First-principles data

gaseous CO(OH)2 (name: carbonic acid) was studied in ωB97X-D3(BJ), where its zero-point energy EZP equals 1.092 eV, its lowest vibrational frequency in the harmonic approximation equals 536 cm⁻¹ and its ω_max (harmonic) equals 3840 cm⁻¹.
Within ωB97X-D3(BJ), gaseous InMe2(StBu) (name: (tert-butanethiolato)dimethylindium) is found to have a zero-point energy EZP of 5.332 eV.
gaseous AlH(OMe)⁺ (singlet, cation of: hydrido(methoxo)aluminium) was studied in ωB97X-D3(BJ), where its zero-point energy EZP equals 1.341 eV, its lowest vibrational frequency in the harmonic approximation equals 146 cm⁻¹ and its ω_max (harmonic) equals 3197 cm⁻¹.
gaseous SiMeI⁺ (doublet, cation of: iodo(methyl)silicon) was studied in ωB97X-D3(BJ), where its zero-point energy EZP equals 1.006 eV, its lowest vibrational frequency in the harmonic approximation equals 65 cm⁻¹ and its ω_max (harmonic) equals 3180 cm⁻¹.
gaseous SnHCl⁺ (doublet, rearranged, cation of: chlorohydridotin) was studied in ωB97X-D3(BJ), where its zero-point energy EZP equals 0.221 eV.
gaseous SnF2Cl2⁺ (doublet, cation of: dichlorodifluorotin) was studied in ωB97X-D3(BJ), where its zero-point energy EZP equals 0.174 eV, its lowest vibrational frequency in the harmonic approximation equals 85 cm⁻¹ and its ω_max (harmonic) equals 742 cm⁻¹.
gaseous Zr(MeCp)Me⁺ (doublet, cation of: methyl(methylcyclopentadienyl)zirconium) was studied in ωB97X-D3(BJ), where its zero-point energy EZP equals 3.993 eV.
Within ωB97X-D3(BJ), gaseous Al(SiMe3)Cl2⁻ (doublet, anion of: dichloro(trimethylsilyl)aluminium) is found to have a zero-point energy EZP of 3.104 eV.
Within ωB97X-D3(BJ), gaseous Fe(CO)3(NCMe)⁺ (quartet, cation of: (acetonitrile)tricarbonyliron) (remark: a ground state's spin is unsure) is found to have a zero-point energy EZP of 1.896 eV.
gaseous W(NO) (name: nitrosyltungsten) was studied in ωB97X-D3(BJ) (remark: a ground state's spin is unsure), where its zero-point energy EZP equals 0.187 eV.
gaseous GeCl2(SMe2)⁺ (doublet, cation of: dichloro(dimethyl sulfide)germanium) was studied in ωB97X-D3(BJ), where its zero-point energy EZP equals 2.216 eV.
gaseous AlMe(OiPr)⁻ (singlet, anion of: isopropoxo(methyl)aluminium) was studied in ωB97X-D3(BJ), where its zero-point energy EZP equals 3.593 eV.
Within ωB97X-D3(BJ), gaseous Hf(NMe2)2 (name: bis(dimethylamido)hafnium) is found to have a zero-point energy EZP of 4.443 eV.
Within ωB97X-D3(BJ), gaseous SnCl2Br (name: bromodichlorotin) is found to have a zero-point energy EZP of 0.082 eV.
gaseous ReO2(OMe)⁻ (doublet, anion of: methoxodioxorhenium) was studied in ωB97X-D3(BJ), where its zero-point energy EZP equals 1.275 eV, its lowest vibrational frequency in the harmonic approximation equals 62 cm⁻¹ and its ω_max (harmonic) equals 3048 cm⁻¹.
gaseous SnMe2Br⁻ (singlet, anion of: bromodimethyltin) was studied in ωB97X-D3(BJ), where its zero-point energy EZP equals 1.930 eV.
Within ωB97X-D3(BJ), gaseous GeF(OH)⁺ (doublet, cation of: fluoro(hydroxo)germanium) is found to have a zero-point energy EZP of 0.417 eV.
gaseous CCl2Br⁻ (singlet, anion of: bromodichloromethyl radical) was studied in ωB97X-D3(BJ), where its zero-point energy EZP equals 0.144 eV.
Within ωB97X-D3(BJ), gaseous As(NMe2)⁺ (doublet, cation of: (dimethylamido)arsenic) is found to have a zero-point energy EZP of 2.265 eV.
Within ωB97X-D3(BJ), gaseous SiH3(nBu)⁺ (doublet, cation of: butylsilane) is found to have a zero-point energy EZP of 3.961 eV.
Within ωB97X-D3(BJ), gaseous NbMe3 (name: trimethylniobium) is found to have a zero-point energy EZP of 2.761 eV.
Within ωB97X-D3(BJ), gaseous WCl4(NH2) (name: amidotetrachlorotungsten) is found to have a zero-point energy EZP of 0.881 eV, a lowest vibrational frequency in the harmonic approximation of 82 cm⁻¹ and an ω_max (harmonic) of 3667 cm⁻¹.
gaseous TiF2Cl⁺ (singlet, cation of: chlorodifluorotitanium) was studied in ωB97X-D3(BJ), where its zero-point energy EZP equals 0.175 eV.
gaseous NiOF⁻ (triplet, anion of: fluorooxonickel) was studied in ωB97X-D3(BJ), where its zero-point energy EZP equals 0.112 eV.
Within ωB97X-D3(BJ), gaseous TaOCl⁺ (doublet, cation of: chlorooxotantalum) is found to have a zero-point energy EZP of 0.112 eV.
Within ωB97X-D3(BJ), gaseous InH(OMe)2 (name: hydridodimethoxoindium) is found to have a zero-point energy EZP of 2.421 eV.
Within ωB97X-D3(BJ), gaseous NbO(OH)2 (name: dihydroxooxoniobium) is found to have a zero-point energy EZP of 0.781 eV, a lowest vibrational frequency in the harmonic approximation of 70 cm⁻¹ and an ω_max (harmonic) of 3954 cm⁻¹.
Within ωB97X-D3(BJ), gaseous IrCp(SMe2)⁺ (doublet, cation of: (cyclopentadienyl)(dimethyl sulfide)iridium) is found to have a zero-point energy EZP of 4.450 eV.
gaseous SiHBrI⁺ (singlet, cation of: bromoiodosilyl radical) was studied in ωB97X-D3(BJ), where its zero-point energy EZP equals 0.293 eV.
gaseous GaMeF2⁻ (doublet, anion of: difluoro(methyl)gallium) was studied in ωB97X-D3(BJ), where its zero-point energy EZP equals 1.046 eV, its lowest vibrational frequency in the harmonic approximation equals 86 cm⁻¹ and its ω_max (harmonic) equals 3127 cm⁻¹.
gaseous SnH2Me2⁺ (doublet, cation of: dihydridodimethyltin) was studied in ωB97X-D3(BJ), where its zero-point energy EZP equals 2.272 eV.
Within ωB97X-D3(BJ), gaseous SiF(NMe2)2⁺ (singlet, cation of: bis(dimethylamido)fluorosilicon) is found to have a zero-point energy EZP of 4.690 eV.